Computed values

## titanium disilicide (space group No. 180), C40 structure, in tension along [2-1-10], other stresses relaxed
DFT-r2SCAN results
transverse strain (perpendicular to the load and to [0001], at 15% tensile strain): -1.0 %
transverse strain (perpendicular to the load and to [0001], at 17.5% tensile strain): -1.0 %

## (101) surface of α-cristobalite SiO2 with 4.9 Q³ silanols/nm², band of the O-H stretch of OH bonded to C and Hf (one mode per cell) at the reacting site after the step O-HfCl3* + glycol → O-HfCl2(OCH2CH2OH)* + HCl (earlier: HfCl4 binds at O-H and loses Cl as HCl), 1.6 nm² cell
rev-vdW-DF2 results
remark: not checked against measurements; the product may have lower forms
infrared intensity (per cell, field normal to the surface): 37 km/mol

## cubic scandium oxide (space group No. 206), substitutional rhodium impurity at the scandium site (RhSc), on the 8a site with 6 O neighbours at a mean 2.12 Å
DFT-HSE06 results
remark: less sure for a partly filled d or f shell; a charge may not be stable; the host's gap may be too narrow
transition level above valence band (-2/-4): 5.41 eV
transition level below conduction band (-2/-4): 0.30 eV

## clean (110) face of TiO2 in the rutile structure, C atom (in C5HF6O2; bonded to 3 F and C; one of 2 alike) of reacted hexafluoroacetylacetone (enol) (split into C5HF6O2 (on Ti) and H (on O)), coverage 0.87 per nm²
HSE06 ΔSCF on r2SCAN+rVV10 geometries results
remark: its lab check passed, but had no case like this; other products may be lower
core-level C 1s binding energy (from the vacuum level of the adsorbate-free surface, calibrated to one measured line): 298.19 eV

## non-crystalline GeO2, one N2 molecule, at one cell's bottleneck, in a ring of 7 Ge and 7 O atoms, centred 2.38 Å from the nearest atom of the undisturbed glass, closest contact N to O 2.70 Å, at the transition state
r2SCAN+rVV10 results
remark: a learned potential made the glass
Bader charge of the molecule: -0.02 e
bond length in the molecule: 1.112 Å
largest displacement of an atom of the glass: 0.49 Å
strain energy of the glass: 0.26 eV

## 4H-SiC(0001) with 1 ML of H atop the surface Si atoms, band of the symmetric C-H stretch of CH3 bonded to N (6 modes per cell) at the reacting site after the step Si-H* + Hf(NMe2)4 → Si-Hf(NMe2)3* + HNMe2, 1.0 nm² cell
r2SCAN+rVV10 results
remark: the product may have lower forms
harmonic wavenumber (intensity-weighted mean): 2941 cm-1
anharmonic wavenumber (Morse estimate): 2809 cm-1
harmonic wavenumber with D in place of H: 2113 cm-1

## Cl/Si(111), coverage 2.6 Cl nm⁻², adsorbed on the clean 2×2 adatom/rest-atom reconstruction, reaction HCl(g) → Cl(surface) + 1/2 H2(g), 1.53 nm² cell
HSE06//r2SCAN+rVV10 results
remark: r2SCAN+rVV10 missed its lab check on metals; a rebuilt layer, which a real surface needn't reach
mean reaction energy (from zero up to this coverage): -1.80 eV

## ScF3(100) at its sixfold site, ligand transfer F* + Hacac → acac* + HF, which hands acac to a top Sc atom (originally bonded to 6 F), 1.62 nm² cell
ωB97M-V//r2SCAN+rVV10 results
remark: r2SCAN+rVV10 missed its lab check on barriers; a higher saddle may lie on the way; a lower path may exist; the barrier may be largely the molecule's release from another site; the saddle covers only part of the step
activation barrier (from the adsorbed state): 0.72 eV
transition-state energy (relative to the separated reactants): -1.21 eV
reverse barrier (from the adsorbed products): 0.09 eV

## MgF2(110) surface, ligand transfer F* + AlCl(CH3)2 → CH3* + AlFCl(CH3), which hands CH3 to a top Mg atom (originally bonded to 5 F; already with 1 CH3 in place of as many F), 1.58 nm² cell
rev-vdW-DF2//r2SCAN+rVV10 results
remark: not checked against measurements
adsorption energy before reaction (negative if bound): -1.69 eV

## a-InGaZnO (In:Ga:Zn = 1:2:1), Ga atom (bonded to 5 O at 1.87 to 2.05 Å), defect-free, quenched sample 7
DFT-r2SCAN results
remark: such values missed their lab check; a learned potential made the glass
quadrupole coupling C_Q of ⁷¹Ga: 9.2 MHz
field-gradient asymmetry η: 0.69

## interstitial Ir in amorphous Na2Si2O5, Fermi level at mid-gap
DD-PBE0 on r2SCAN geometries results
remark: not checked against measurements; a learned potential made the glass; an electronic state is unsure
most stable charge state: 2 e

## aluminum nitride, substitutional zirconium impurity at the aluminum site adjacent to a substitutional oxygen impurity at the nitrogen site (ZrAl–ON), charge 0, spin 1, about Cs symmetry, nucleus: Al with 3 N at 1.88 to 1.93 Å and 1 O at 1.97 Å, 2.76 Å from the atom with the most spin
PBEsol on HSE06 geometries results
remark: the ground state is unsure
quadrupole coupling eQVzz/h of ²⁷Al: 12.1 MHz
net spin on the atom (in its Voronoi cell): 0.186 electrons